DFT results

Within GGA-PBE, Ta<sub>3</sub>WC<sub>2</sub>N<sub>2</sub> (space group Cm, No. 8) ((100) in-plane biaxial strain of -1.2%) is found to have a longest distance from C to its first shell of neighbours of 2.253 Å and a strain normal to the (100) plane of 0.406 %.

Within PET-OMat-S (machine-learned potential), Ni2Sn (space group P63/mmc) is found to have a volume of 14.0 Å³ per atom.

Within PET-MAD-S 1.6 (machine-learned potential), In3PAs2 (space group Cmc21) is found to have a volume of 27.5 Å³ per atom.

Within MACE-MPA-0 (machine-learned potential), LaRh<sub>2</sub>Ge<sub>2</sub> (space group I4/mmm, No. 139) is found to have a volume of 19.0 Å³ per atom.